Calculated properties

| crystal | space group | system | theory | largest lasting magnetic moment of any d shell in the paramagnetic regime [Bohr magnetons] | largest unscreened (instantaneous) d-shell local moment [Bohr magnetons] | ratio of the quasiparticle effective mass to the band mass |
|---|---|---|---|---|---|---|
| monoclinic MnCrB2 | No. 13 | 2 + 2 superlattice | PBEsol+DMFT | 0.656 | 2.010 | 1.568 |
| monoclinic TaNbCr3Co | No. 10 | 1 + 1 superlattice | PBEsol+DMFT | 0.339 | 1.976 | 1.306 |
| A15 V3Au | - | - | PBEsol+DMFT | 0.506 | 1.977 | 1.501 |
| tetragonal Ta2Co | No. 140 | - | PBEsol+DMFT | 0.068 | 1.435 | 1.076 |